Computed values

1. Be2TeSe (Pna21): HSE06 hybrid DFT volume 19.6 Å³/atom
2. Ag4MoO5 (I-4): r2SCAN+U volume 16.7 Å³/atom
3. langbeinite-type Rb2Mg2W3O12, (100) facet: r2SCAN meta-GGA VBM depth below vacuum 6.79 eV
4. Ta2WC2 (Pnma): r2SCAN meta-GGA rigidity modulus 165 GPa, Young modulus 421 GPa